DFT results

We ran HSE06 on the Co4CuAl5(110) surface (space group P4/mmm) (8.0 Å film) and found that its electron work function is 4.71 eV.
We ran N12 on Hf4Zr2S3 (space group P-1) and found that its ΔH_f is -1.03 eV/atom.
When Ni2ZnAl2 (space group P-3m1) is calculated with MS-PBEl, the D(E) averaged from about 0.2 eV below to about 0.2 eV above E_F is 0.414 states/eV per atom.
When the D1a WNi4(101) surface (6.0 Å film) is calculated with HSE06, the D(E) averaged from about 0.2 eV below to about 0.2 eV above E_F is 0.643 states/eV per atom.
When the CeCoSb2(100) surface (space group P4/nmm) (6.5 Å film) is calculated with r2SCAN (remark: doubtful), the electron work function is 3.85 eV.
When CaCuAs (space group P-62m) is calculated with MS1 (remark: doubtful: it includes the strain energy of another functional's geometry), the ΔH_f is -0.72 eV/atom.
When the point defect As_Bi (12-fold site) in Ba5Bi2O2 (space group P4/mmm) (1 in 8) is calculated with GW (G0W0 from r2SCAN), the calculated maximum gap around the Fermi energy is 0.816 eV and the calculated HOMO-LUMO energy gap ΔE_HL is 0.816 eV.
When Ni5Pd3B4 (space group Cm) is calculated with r2SCAN, the ΔH_f is -0.17 eV/atom.
We ran PBEsol on the point defect P_N in LaCN2F (space group Cmcm) (1 in 20) and found that its calculated maximum gap around the Fermi energy is 2.137 eV and its calculated HOMO-LUMO energy gap ΔE_HL is 2.137 eV.
We ran PBEsol+SOC on the Mn5Co(10-10) surface (space group P-62m) (3.7 Å film) (remark: doubtful) and found that its D(E) averaged from about 0.2 eV below to about 0.2 eV above E_F is 1.467 states/eV per atom, its maximum local spin moment is 1.931 μ_B and its magnitude of the largest atomic orbital magnetic moment is 0.014 μ_B.
We ran r2SCAN+SOC on rubidium incorporated on the potassium sublattice in orthorhombic perovskite potassium niobate (sublattice concentration 1/6) and found that its substitution energy E_sub is 0.41 eV.
When the point defect V_Hf (q = 0) in HfZrCS (space group P-3m1) (32-atom cell) is calculated with r2SCAN, the avg. 1NN radial relaxation around the defect (+ outward, − inward) is 0.112 Å and the largest host-atom relaxation distance is 0.112 Å.
We ran PET-OMAD-S (machine-learned potential) on the point defect V_Sn (q = 0) in TiNbSn4 (space group I4/mcm) (24-atom cell, from the pure elements) and found that its E_f is 2.00 eV.
We ran HSE06 on the TaPt(100) surface (space group Pmma) (16.1 Å film) and found that its D(E) averaged from about 0.2 eV below to about 0.2 eV above E_F is 0.478 states/eV per atom.
When the (100) surface of GaAl2AsSb2 (space group I-4m2) (8.5 Å film) is calculated with r2SCAN, the IP is 4.99 eV.
We ran r2SCAN-L on the point defect V_Al (q = 0) (site 3 of 5) in Ag3Al5 (space group P1) (32-atom cell, Ag-rich) (remark: doubtful: it includes the strain energy of another functional's geometry) and found that its E_f is 0.63 eV.
When Ag8Zn2Ga (space group C2/m) is calculated with PET-OMat-S (machine-learned potential), the modulus of rigidity (Hill average) is 20.31 GPa, the isotropic Young's modulus in the Voigt–Reuss–Hill (VRH) scheme is 56.38 GPa, the Poisson's ratio from the Hill-averaged bulk and shear moduli is 0.388, the longitudinal acoustic velocity (polycrystalline average) is 3.441 km s⁻¹, the isotropic aggregate V_S is 1.474 km s⁻¹ and the Debye temperature from elastic constants is 192.2 K.
We ran r2SCAN on LaPrMo4Si4C2 (space group I4/mmm) and found that its D(E) averaged from about 0.4 eV below to about 0.4 eV above E_F is 0.481 states/eV per atom and its energy relative to the composition-weighted average of LaMo2Si2C and PrMo2Si2C in their P4/mmm forms is 0.141 meV atom⁻¹.
When the point defect As_Ge (site 3 of 7) in Sn3Ge7Si2 (space group Cm) (1 in 21) is calculated with AM05, the D(E) averaged from about 0.4 eV below to about 0.4 eV above E_F is 0.164 states/eV per atom.
When In6Ga2As5Sb3 (space group Pm) is calculated with HSE06, the calculated HOMO-LUMO energy gap ΔE_HL is 0.000 eV.
We ran optPBE-vdW on the Zr3Zn2O(001) surface (space group P4_132) (7.2 Å film) and found that its D(E) averaged from about 0.2 eV below to about 0.2 eV above E_F is 0.821 states/eV per atom.
When Ti2FeCoSb2 (space group I-42d) is calculated with PBEsol, the D(E) averaged from about 0.4 eV below to about 0.4 eV above E_F is 0.983 states/eV per atom, the degree of spin polarisation around E_F is -26.72 % and the maximum local spin moment is 0.816 μ_B.
We ran HSE06 on the TaRh3(0001) surface (space group R-3m) (17.7 Å film) (remark: doubtful: it includes the strain energy of another functional's geometry) and found that its E_surf is 2.57 J/m².
When a neutral Co-on-Ga antisite in Sc4Co3Ga (space group P4/mmm) (32-atom cell) is calculated with PBEsol+DMFT, the largest screened d-shell local moment in the paramagnetic phase is 0.665 μ_B and the maximum instantaneous local moment of a d shell is 1.547 μ_B.